Simulation summary

We ran r2SCAN on Fe4Ta4Si7 (I4/mmm) and found that its bulk resistivity times mean free path along the axis where the product is largest is 26.0 ×10⁻¹⁶ Ω m². We ran r2SCAN on RhLi2H4 (I4/mmm) and found that its ΔHf is -0.45 eV atom⁻¹.